Compound & System & Functional & Remark & Activation energy relative to the separately adsorbed reactants [eV] \\
\hline
c-[C(C(CH₂)₂)CH(O)CHC(C)CHCH]* + O* → c-[C(C(CH)(CH₂))CH(O)CHC(C)CHCH]* + OH* on Ru(0001) & - & RPBE//rev-vdW-DF2 & - & 2.01 \\
reaction Ir(chd)* + O* → Ir(cyclo[CH2CHCHCHCHCH])* + OH* on Ir(211) & chd: 1,3-cyclohexadiene & r²SCAN+rVV10//rev-vdW-DF2 & the same calculation in rev-vdW-DF2 missed its lab check & 1.56 \\
the reaction MoO2(C2H5)I* + H* → MoO2I* + C2H6* on Mo(110) & - & RPBE//rev-vdW-DF2 & only an estimate, as no saddle converged & 0.13 \\
reaction H₂O* + Cl* → HCl* + OH* on the Rh(211) surface & - & RPBE//rev-vdW-DF2 & freeing the products takes more than this barrier; a reactant or product has no intact minimum & 1.22 \\
reaction H₂O* + I* → HI* + OH* on the W(110) surface & - & r²SCAN+rVV10//rev-vdW-DF2 & the same calculation in rev-vdW-DF2 missed its lab check & 1.30 \\
reaction CHCHC(CHC)CHCH* + O* → CHCHC(CHC)CHC* + OH* on the Co(0001) surface & - & optB88-vdW//rev-vdW-DF2 & the same calculation in rev-vdW-DF2 missed its lab check & 1.33 \\